DFT results

| Crystal | Space group | Functional | Result |
|---|---|---|---|
| Al2As4In4NSb | Pm | r²SCAN | highest zone-centre vibration of the computed cell 492.3 cm⁻¹; energy of mixing from In4Al2NSb5 and In4Al2NAs5 in the Pm structure 22.46 meV/atom |
| In2LuSc | P4/mmm | PET-MAD-S 1.6 (machine-learned potential) | highest zone-centre vibration of the computed cell 197.1 cm⁻¹; energy of mixing from ScIn and LuIn in the P4/mmm structure 7.785 meV/atom |
| Sn2Si5Ge | Pm | r²SCAN | highest zone-centre vibration of the computed cell 473.3 cm⁻¹; energy of mixing from SnGe3 and SnSi3 in the Pmn21 structure 5.067 meV/atom |
| cubic spinel GeO4Zn2 | - | r2SCAN+D3(BJ)-ATM | highest zone-centre vibration of the computed cell 758.7 cm⁻¹ |
| PoTe3Cl4 | Cm | r2SCAN+D3(BJ) | highest zone-centre vibration of the computed cell 300.5 cm⁻¹; energy of mixing from PoCl and TeCl in the C2/m structure -2.033 meV/atom |
| Ag2BrCl5Pb2 | Cm | r²SCAN | highest zone-centre vibration of the computed cell 218.3 cm⁻¹; energy of mixing from AgPbBr3 and AgPbCl3 in the Pm structure -0.891 meV/atom |
| C3CdN6Zn2 | C2/m | r²SCAN | highest zone-centre vibration of the computed cell 2059 cm⁻¹; energy of mixing from CdCN2 and ZnCN2 in the R-3m structure 9.456 meV/atom |
| Cl2F4KRbTi | Cm | HSE | highest zone-centre vibration of the computed cell 600.0 cm⁻¹; energy of mixing from Rb2TiF4Cl2 and K2TiF4Cl2 in the C2/m structure 2.248 meV/atom |
| Lu2N3Zr | P-3m1 | SevenNet-l3i5 (machine-learned potential) | highest zone-centre vibration of the computed cell 556.8 cm⁻¹ |
| ordered GaSb0.5As0.5 | Cm | r²SCAN | highest zone-centre vibration of the computed cell 258.8 cm⁻¹; energy of mixing from GaSb and GaAs in the R-3m structure 9.594 meV/atom |
| Cs2MgPbS4 | I-42m | r²SCAN | highest zone-centre vibration of the computed cell 328.3 cm⁻¹ |
| Ga2Te3 | C2/m | rVV10 | highest zone-centre vibration of the computed cell 225.0 cm⁻¹ |